DFT results

WSe2/MoSe2/WSe2 van der Waals heterostructure with the bottom-to-top stacking sequence AbA/BcB/CbC, stacking sequence read from the bottom up, capital letters denote anions, lattice-matched by strain
functional: r2SCAN+rVV10
remark: not checked against measurements
electron transfer upward from layer 1 to layer 2: 2.44 ×10¹² cm⁻²
electron transfer upward from layer 2 to layer 3: -0.96 ×10¹² cm⁻²

trilayer slab of one MoS2 layer beneath two WS2 layers with atomic planes in the sequence AbA CaC AcA from bottom to top, stacking sequence read from the bottom up, capital letters denote anions, lattice-matched by strain
functional: r2SCAN+rVV10
remark: not checked against measurements
electron transfer upward from layer 1 to layer 2: -2.74 ×10¹² cm⁻²
electron transfer upward from layer 2 to layer 3: 0.07 ×10¹² cm⁻²